First-principles data

With GGA-PBEsol, we obtain for trigonal Cd₂Hg₃Zn₃Te₈ (P3m1, No. 156) (remark: doubtful) a lattice thermal conductivity along the c axis at 300 K of 1.138 W/(m K).